Calculated properties

orthorhombic TaMo₂WSe₈ in Pmm2
functional: MACE-MPA-0 (machine-learned potential)
remark: doubtful: it includes the strain energy of another functional's geometry
ΔH_mix relative to TaW₃Se₈ (Pmm2) and TaMo₃Se₈ (Pmm2): 5.711 meV atom⁻¹